Calculations on ordered Ge1.5Si1.5N4 (C2) with HSE06@PBE yield a calculated bandgap energy of 4.2 eV.

Calculations on NbCrS4 (P-6m2) (pressure: 6 GPa) with revPBE+SOC (remark: doubtful) yield a calculated bandgap energy of 0.0 eV.

Calculations on BaSrHf2O6 (Amm2) with HSE06@PBE yield a calculated bandgap energy of 5.5 eV.

Calculations on InB7N8 (Amm2) (pressure: 2 GPa) with DFT-PBE yield a calculated bandgap energy of 1.0 eV.

With DFT-PBE, we obtain for BaAl2Si2 (Pnma) (-0.75% biaxial strain in the (001) plane) a calculated bandgap energy of 0.0 eV.

Calculations on ordered Mg3Sb1.5As0.5 (R-3m) (pressure: 4 GPa) with DFT-PBEsol (remark: doubtful: the gap is so narrow that the bands may be crossed or inverted) yield a calculated bandgap energy of 0.1 eV.

With DFT-HSE06, we obtain for ScBiO3 (R3c) a calculated bandgap energy of 4.2 eV.

Calculations on Li2AgF3 (P63/mcm) with HSE06@PBE yield a calculated bandgap energy of 3.2 eV.